Calculated properties

Task: estimate the RPBE//rev-vdW-DF2 result for Ru(cyclo[C(CHCH3)CHCHCHCH])(EtCp) adsorbed on Ru/Si-terminated CsCl-type RuSi(110) (remark: the same calculation in rev-vdW-DF2 missed its lab check).
Answer: energy of formation from Ru(s), CH4(g) and H2(g) 18.24 eV

Q: What does r2SCAN ΔSCF give for F on O's site next to Zr on Si's site in α-quartz SiO2 in P3221 (charge -1, atom: O with 1 Si at 1.60 Å and 1 Zr at 1.96 Å, 2.0 Å from the defect) (remark: such values missed their lab check)?
A: The O 1s XPS chemical shift relative to the defect-free host is -2.18 eV, the initial-state O 1s binding-energy shift with respect to the pristine crystal is -1.49 eV and the ΔE_B(O 1s) due to final-state effects (vs. the pristine host) is -0.69 eV.

Task: estimate the r²SCAN result for an O atom (bonded to 3 In and 1 Ga; 2.67 Å from the defect) at an O vacancy (charge 0; the missing O was bonded to 1 In and 3 Ga; nearest metals In at 1.5 Å, Ga at 1.6 Å, Ga at 2.7 Å, Ga at 2.7 Å and Ga at 3.1 Å) in amorphous In-Ga oxide (In:Ga = 1:1) (remark: not checked against measurements; a learned potential made the glass; includes a lasting rearrangement of the glass; with the core hole its sign may differ).
Answer: initial-state ΔBE(O 1s) vs. the O mean in the defect-free film 0.45 eV and change in the atom's initial-state O 1s binding energy on introducing the defect 0.22 eV

Task: estimate the HSE06 ΔSCF result for a Zn atom (bonded to 4 O at 1.88 to 2.16 Å; 6.1 Å into the amorphous InGaZnO4 from the interface) in a stack of amorphous HfO2 on an amorphous InGaZnO4 substrate (remark: atoms' shifts narrowly missed their lab check; one small model of the interface).
Answer: core-level shift (CLS) of Zn 2p from its mean binding energy at interior sites of the amorphous InGaZnO4 0.38 eV

Task: estimate the CCSD(T)//ωB97X-D3(BJ) result for the gas-phase dissociative electron attachment e⁻ + GeMeBr → GeBr⁻ + CH3 (remark: not checked against measurements).
Answer: thermodynamic energy threshold E_thr at 0 K 1.28 eV

Q: What does r2SCAN on r2SCAN+rVV10 geometries give for an O atom (in CHO2; bonded to C) of reacted HCOOH (split into CHO2 (on Si) and H (on Si)) on bare Si(100), with buckled dimers (p(2×2)) (coverage 0.85 per nm²) (remark: other products may be lower)?
A: The Bader atomic charge q(O) in the electronic ground state is -1.20 e.

Q: What does optB88-vdW on rev-vdW-DF2 geometries give for an ordered monolayer of the phosphonic acid C4H11O3P (R-PO(OH)2 → RPO3H* + H*, R = butyl, H* on a surface anion) on bare monoclinic HfO2(-111) (2.29 molecules per nm², 1 per cell) (remark: not checked against measurements; protons moved, so the layer isn't quite the equation's product)?
A: The per-molecule reaction energy ΔE_r (from the uncoated surface and gaseous reactant, ΔE_r < 0 favorable) is -4.10 eV.

Task: estimate the HSE06 (partly with r2SCAN force constants) + T-matrix and Boltzmann transport result for a B-for-As substitution (B_As) in AlAs (q = -2, defect density 1×10²⁰ cm⁻³, RTA at 300 K, without phonon-carrier scattering) (remark: the same calculation in r2SCAN missed its lab check on dopants that give free carriers; the defect's scattering is probably a little low).
Answer: phonon frequency f_50 at 50% of the accumulated κ_ph 1.8 THz and phonon MFP at 50% thermal conductivity accumulation 380 nm